First-principles data

We ran GGA-PBEsol on BaPbZr2O6 (I4mm) (-0.5% uniaxial strain along [100]) and found that its lattice constant c is 8.434 Å, its mass density is 7.094 g/cc, its ⟨d_NN⟩ is 2.181 Å, its shortest Ba–X distance (X in the first shell) is 2.859 Å, its largest Ba–ligand distance in the first coordination shell is 3.078 Å and its average transverse strain is 0.143 %.